DFT (PBEsol) gives a large monolayer island on the (110) surface of Cu (Fm-3m) (unreconstructed, Wulff shape at 0 K from the step along [1-10], the step along [1-12] and the step along [001]) (remark: the same calculation in r2SCAN+rVV10 missed its lab check; not converged with the slab's thickness or the k-mesh; sensitive to numerical error, as the lowest step costs so little) a greatest island width divided by narrowest island width of 15.93 and a fraction of the island perimeter made up of steps along [001] of 6 %.